Crystal, Case, Functional, Remark, Si-O distance at the transition state (a bond that the reaction forms) [Å], N-H distance at the transition state (a bond that the reaction forms) [Å], O-H distance at the transition state (a bond that the reaction forms) [Å], Scissile O–H bond length in the transition structure [angstrom], Scissile N–H bond length in the transition structure [angstrom], Scissile Si–O bond length in the transition structure [angstrom]
(101) surface of α-cristobalite SiO2 with a single-silanol density of 4.9 nm⁻², "etch step (*O)2Si(OH)2 + H2O(g) + NH3(g) → (*O)Si(OH)3 + *OH + NH3(g) (H2O breaking the Si-O back bond, with NH3 as the proton's relay; once the site has reacted with 1 H2O), 1.63 nm² cell", r²SCAN+rVV10, the saddle covers only a later part of the step, 1.67, 1.02, 1.39, 3.48, 1.15, 2.19